{"formula": "Si(110), with one F on each top Si atom", "case": "etch step F2(g) → F (on the site's own Si and its neighbour Si) + F (on the site's own Si), with the surface's Si-Si (the named bond) parted (the first reaction of F2 near the Si-Si chain bond of (*Si)(*SiF)SiF2; once the site has reacted with 1 F2), 1.25 nm² cell", "xc": "r²SCAN+rVV10", "ZPE correction to the reactant adsorption energy [eV]": 0.01, "change in zero-point energy from the separated reactants to the product [eV]": 0.09}